DFT results

optB88-vdW//rev-vdW-DF2 gives Al(CH3)3Cl* dissociation into Al(CH3)2Cl* and CH3* on Ru(0001) (remark: this method puts whole depositions too far uphill; a bond is so stretched that an adsorbate may be little more than its pieces) a reaction energy (each species adsorbed separately) of 0.12 eV.

DFT-HSE06 predicts that the O_N–Va_Al complex in wurtzite AlN (P63mc, no. 186) (charge +1, spin 3/2, about Cs symmetry, nucleus: Al with 4 N at 1.87 to 1.88 Å, 1.88 Å from the atom with the most spin, mean of 2 alike, the lower in isotropic coupling's size of 2 such) (remark: a state with opposed spins is lower; the ground state is unsure) has a quadrupole coupling eQVzz/h of ²⁷Al of -3.06 MHz, a field-gradient asymmetry η of 0.88, a net spin on the atom (in its Voronoi cell) of 0.001 electrons, a net s spin on the atom (in its PAW sphere) of -0.003 electrons, a net p spin on the atom (in its PAW sphere) of -0.005 electrons and a net d spin on the atom (in its PAW sphere) of 0.005 electrons.

transition-state theory on rev-vdW-DF2//r2SCAN+rVV10 (no better than guessing on published processes) gives the initial uptake of bis(ethylcyclopentadienyl)ruthenium after the inhibitor bis(dimethylamino)dimethylsilane (100 Pa; a layer with a one-molecule gap in each cell wherever it stays) on bare Ru(0001) versus amorphous Si3N4 with 4.3 NH2 and 4.3 NH per nm² (precursor at 10 Pa) (remark: this method missed its lab check on sticking probabilities; first steps on ideal surfaces, not a film's selectivity; one patch of a glass that a learned potential made; the slab has a lower form; this approach missed its lab check on selectivity; uptake on Ru(0001) may be too high; uptake on Si3N4 is rough) a log10 of the uptake rate on Ru(0001) over that on Si3N4 (150 °C) of 24.3, a log10 of the uptake rate on Ru(0001) over that on Si3N4 (250 °C) of 20.5 and a log10 of the uptake rate on Ru(0001) over that on Si3N4 (350 °C) of 17.6.

LAK with a full core hole on r2SCAN geometries gives an O atom (neighbours Ga at 1.87 Å (which has 4 O), Ga at 1.90 Å (4 O), In at 2.23 Å (6 O)) in amorphous InGaZnO4 of low density (5.24 g/cm³) (defect-free, quenched sample 1, 1 eV broadening, energy scale calibrated to ZnO's measured peak) (remark: not checked against measurements; a learned potential made the glass) a peak cross-section of the O K-edge absorption (1st of 3 peaks) of 1.32 Mb, a peak cross-section of the O K-edge absorption (2nd of 3 peaks) of 0.52 Mb and a peak cross-section of the O K-edge absorption (3rd of 3 peaks) of 0.33 Mb.

r2SCAN+rVV10 predicts that anatase TiO2 co-doped with 1 Mg substituting for Ti and 2 interstitial H per 16 formula units (lowest-energy configuration found, zero stress, space group P1) (remark: not checked against measurements) has a shortest lattice constant of 3.775 Å, a middle lattice constant of 3.779 Å, a longest lattice constant of 9.568 Å, a volume per formula unit of 34.12 Å³ and a largest displacement from an ideal site of 0.50 Å.

ωB97M-V/SMD//B3LYP-D4 gives the second transition state in the aqueous cleavage of the Si-Si bond of Si(OSiH3)(SiH3)(OH)-SiH3 (a cluster model of silicon with oxygen) by HF2⁻ (3 further explicit waters, etchant at 1 mol/L, associative path; at this point: Si-Si breaks) a Si-Si Wiberg bond order (bond to the leaving group) of 0.17, an intrinsic atomic orbital charge on the central Si of 1.50 e and an intrinsic atomic orbital charge on the leaving Si of -0.27 e.

transition-state theory on r2SCAN+rVV10 predicts that the reaction H* + H* → H2(g) (recombinative desorption) at the two atoms of one dimer (Si-H and Si-H) on Si(001)-(2×1)-H surface in which the nearest equivalent top-layer site not bonded to the reaction site holds one C atom (2.36 nm² supercell) (remark: this method missed its lab check on barriers) has a log10 of the rate constant of crossing the barrier in s⁻¹ (400 °C) of -6.1, a log10 of the rate constant of crossing the barrier in s⁻¹ (600 °C) of -1.6, a log10 of the rate constant of crossing the barrier in s⁻¹ (800 °C) of 1.2 and a log10 of the rate constant of crossing the barrier in s⁻¹ (1000 °C) of 3.2.

r2SCAN+rVV10 predicts that the band of the skeletal bend at C bonded to three C and Hf (mixed with the skeletal bend at CH bonded to two C and Hf; one mode per cell) at the reacting site after the step O-H* + Hf(MeCp)2Me(OMe) → O-Hf(MeCp)2(OMe)* + CH4 on (0001)-oriented α-Al2O3 with a hydroxylated surface (15.3 bridging OH sites/nm²) (1.4 nm² surface cell) (remark: such values missed their lab check in r2SCAN+rVV10; the product may have lower forms) has a harmonic wavenumber of 628 cm-1 and a harmonic wavenumber with D in place of H of 557 cm-1.

r2SCAN on r2SCAN+rVV10 geometries gives the reaction Si-O + HF → Si-F + H-O of one molecule with one Si-O bond in non-crystalline SiO2 (for one 1.63 Å Si–O bond chosen for its low-energy transition state, attacked Si coordinated by 4 O, leaving O by 2 Si, Si–O–Si angle 125°) (remark: not checked against measurements; a learned potential made the glass) an energy of the molecule beside the bond before it reacts (relative to the free gas and the empty glass) of -0.31 eV.

r2SCAN+rVV10 gives the etch step (*N)SiF3 + HCOOH(g) → *NH + SiF3(OCHO)(g) (HCOOH breaking the last Si-N back bond; once the site has reacted with 2 HF) on β-phase Si3N4(0001) with mixed surface termination, 6.0 NH2 plus 6.0 NH per nm² (1.50 nm² supercell) a length of the new N-H bond in the product of 1.01 Å.

DFT-r2SCAN gives interfacial N in the Ru(0001)/Ti(0001) coincidence cell (1.01 nm² of interface per solute atom, supercell with 16:13 surface cells, rotation angle 13.9°, in-plane strains in Ti of 2.2% and 2.2%) (remark: not checked against measurements; an idealized interface, with no sites tried inside the Ti; the conductor would break within itself first) a free-surface segregation energy from an interstitial site in bulk Ru (negative if bound) (solute on the Ru fracture surface) of -3.15 eV.

CCSD(T)//PBE0-D3(BJ) predicts that the gas-phase reaction CoBr3 → CoBr2 + Br (remark: a large T1 diagnostic) has a bond dissociation enthalpy at 298 K of 139.4 kJ/mol.